Simulation summary

According to DFT (r2SCAN), a Ga atom (bonded to 4 O; 3.78 Å from the defect) at an O vacancy holding one H (charge -1; as H on metal; the missing O was bonded to 1 In and 2 Ga; nearest metals Ga at 1.6 Å, In at 1.7 Å, Ga at 2.2 Å, Ga at 3.3 Å and In at 3.4 Å) in amorphous InGaO_x (In/Ga = 1/5) (remark: not checked against measurements; a learned potential made the glass; metals trap two of the electrons, and in HSE06 such forms are almost never as stable as charge +1; includes a lasting rearrangement of the glass; without the cell's charged background, about 0.2 eV higher per unit of positive charge; with the core hole its sign may differ) has an initial-state Ga 1s binding-energy shift (relative to its element's mean in the defect-free film) of 0.03 eV and an initial-state Ga 1s binding-energy shift (relative to the same atom without the defect) of 0.21 eV.
At the DFT (r2SCAN) level, a Ga atom (bonded to 6 O; 3.61 Å from the defect) at interstitial H (charge +1; as a hydroxyl; nearest metals In at 2.4 Å, In at 2.4 Å, In at 3.0 Å, Ga at 3.1 Å and Ga at 3.1 Å) in amorphous InGaO_x (In/Ga = 2/1) (remark: not checked against measurements; a learned potential made the glass; without the cell's charged background, about 0.2 eV higher per unit of positive charge; with the core hole its sign may differ) shows an initial-state Ga 1s binding-energy shift (relative to its element's mean in the defect-free film) of -0.19 eV and an initial-state Ga 1s binding-energy shift (relative to the same atom without the defect) of 0.11 eV.